Simulation summary

Within r²SCAN+U, monoclinic Ge2MnO6Zn (C2/c) is found to have a magnetic moment per atom of 0.00 μB per atom.

trigonal K3O8V3 (P-3m1) was studied in r²SCAN+rVV10, where its magnetic moment per atom equals 0.00 μB per atom.